Calculated properties

compound	space group	system	functional	remark	substitution energy [eV]
Ba4Ta2O9	P63/m	Re substituting for Ta, 1 in 4	r2SCAN meta-GGA	doubtful	5.8